DFT results

DFT (PBEsol) predicts that GeCSi6 (0 1 0) (space group No. 8) (5.6 Å film) (remark: doubtful: it includes the strain energy of another functional's geometry) has a surface energy of 1.33 J/m2.
DFT (PBE) predicts that Pb4SnSe5 (11-20) (space group No. 166) (4.4 Å film) has a surface energy of 0.17 J/m2.
EAM (force field) gives γ-titanium aluminide (1 1 0) (10.0 Å film) a surface energy of 1.18 J/m2.
DFT-LDA predicts that InSc2N3 (0 1 0) (space group No. 71) (6.8 Å film) (remark: doubtful: it includes the strain energy of another functional's geometry) has a surface energy of 1.31 J/m2.